Computed values

InGa₄P₅ (space group I-4m2) by DFT-r2SCAN -> electron effective mass 0.25 m_e